Simulation summary

r²SCAN molecular dynamics run on initially bare Al(111), then modified (added Cl: 4.8 per nm²), recoil ejection of AlCl from the surface, kick along the outward normal to the group fragment of 1 Al and 1 Cl as a whole with ligands that it shared with its neighbours, which has 9 Al-Al and 1 Cl-Al bonds to the surface and whose Al lies 5.60 Å below the highest atom, 0.83 nm² cell at 0 K (remark: not checked against measurements; it's so stretched that it may come apart) finished: estimated final outward KE of escaped Al2Cl4 following a recoil of 5.309 eV = 0.44 eV